Simulation summary

When Ti substituting for V (site 3 of 3) in HfV3In2C2 (P3m1) (1 in 12) is calculated with GGA-PBEsol, the substitutional energy is -0.78 eV.
We ran GGA-PBEsol on a Pt atom occupying a Sb lattice site (3-fold site) in stibnite Sb$_{2}$S$_{3}$ (on 1 of 16 sublattice sites) (remark: doubtful: it includes the strain energy of another functional's geometry) and found that its substitutional energy is 0.81 eV.
We ran HSE on a W atom occupying a Ga lattice site in β-GaN (on 1 of 16 sublattice sites) (remark: doubtful: it includes the strain energy of another functional's geometry) and found that its substitutional energy is 4.60 eV.
We ran LDA on a Si atom occupying an Al lattice site (site 3 of 3) in GaAlAs$_{2}$ (P3m1, #156) (on 1 of 9 sublattice sites) (remark: doubtful: it includes the strain energy of another functional's geometry) and found that its substitutional energy is 1.78 eV.
We ran HSE on a Cd atom occupying a Mg lattice site in SrMgAl$_{4}$ (P$\bar{3}$m1, #164) (on 1 of 9 sublattice sites) (remark: doubtful) and found that its substitutional energy is 0.42 eV.
We ran HSE on a S atom occupying an O lattice site in Ca$_{6}$Ge$_{2}$O (P2$_{1}$/c, #14) (on 1 of 4 sublattice sites) and found that its substitutional energy is 2.08 eV.
We ran GGA-PBEsol on a Te atom occupying a Se lattice site (site 3 of 4) in SnGeSe$_{4}$ (P1, #1) (on 1 of 24 sublattice sites) and found that its substitutional energy is 0.43 eV.
We ran OFR2 on Sc substituting for Ta in Ta2Nb2Ru (I4/mmm) (1 in 10) (remark: doubtful: it includes the strain energy of another functional's geometry) and found that its substitutional energy is 0.12 eV.
We ran r²SCAN on a Sb atom occupying a Sn lattice site in PbSnS$_{2}$ (P$\bar{1}$, #2) (on 1 of 8 sublattice sites) (remark: doubtful: the cells may differ in a second way, such as a distortion that only some of them made, so their differences needn't come from the stated change) and found that its substitutional energy is 0.77 eV.
When a Si atom occupying a N lattice site (next to 4 In) in In$_{4}$GaN$_{5}$ (I$\bar{4}$, #82) (on 1 of 15 sublattice sites) is calculated with r2SCAN+D4, the substitutional energy is 3.78 eV.
We ran r²SCAN on a Ga atom occupying a Pt lattice site in L12 MnPt$_{3}$ (Pm$\bar{3}$m, #221) (on 1 of 24 sublattice sites) and found that its substitutional energy is -1.01 eV.
When N substituting for S (site 3 of 5) in Zr3Ti2S10 (P-1) (1 in 20) is calculated with r2SCAN+D3(BJ), the substitutional energy is 1.68 eV.
When a Ga atom occupying an Al lattice site (12-fold site) in ZrCu$_{4}$Al$_{8}$ (C2/m, #12) (on 1 of 16 sublattice sites) is calculated with r²SCAN, the substitutional energy is 0.28 eV.
We ran GGA-PBEsol on a Co atom occupying an Ir lattice site in Ba$_{2}$Ir$_{3}$O$_{9}$ (I23, #197) (on 1 of 6 sublattice sites) (remark: doubtful) and found that its substitutional energy is -0.23 eV.
When Al substituting for Ge (5-fold site) in LaNiGe3 (I4mm) (1 in 15) is calculated with LDA (remark: doubtful: it includes the strain energy of another functional's geometry), the substitutional energy is -0.03 eV.
We ran vdW-DF2 on a Tl atom occupying a Sn lattice site in La$_{5}$Sn$_{2}$O$_{12}$ (C2/m, #12) (on 1 of 4 sublattice sites) (remark: doubtful: it includes the strain energy of another functional's geometry) and found that its substitutional energy is 4.61 eV.
We ran r²SCAN on Gd substituting for In in delafossite CuInO2 (R-3m) (1 in 7) and found that its substitutional energy is -4.35 eV.
When Cl substituting for S (site 1 of 2) in Cd2SSe (P-1) (1 in 9) is calculated with HSE (remark: doubtful: it includes the strain energy of another functional's geometry), the substitutional energy is -0.62 eV.
When P substituting for C in HfZrCN (I-4m2) (1 in 8) is calculated with mBEEF (remark: doubtful: it includes the strain energy of another functional's geometry), the substitutional energy is 1.48 eV.
When Au substituting for Ag in Mo7Ag (C2/m) (1 in 4) is calculated with GGA-PBEsol, the substitutional energy is -0.68 eV.
When a substitutional Pt impurity at the Zn site in kesterite CZGeS (I-4) (1-in-5 replacement) is calculated with GGA-PBEsol (remark: doubtful), the substitutional energy is 2.24 eV.
When Ca substituting for Ba in Ba2Au (I4/mmm) (1 in 18) is calculated with GGA-PBEsol, the substitutional energy is 0.06 eV.
When a Ca atom occupying a Mg lattice site in MgIn$_{7}$ (Fm$\bar{3}$m, #225) (on 1 of 4 sublattice sites) is calculated with HSE, the substitutional energy is -1.07 eV.
We ran optB88-vdW on a Cd atom occupying an Al lattice site in B2 PdAl (on 1 of 16 sublattice sites) (remark: doubtful: it includes the strain energy of another functional's geometry) and found that its substitutional energy is 0.91 eV.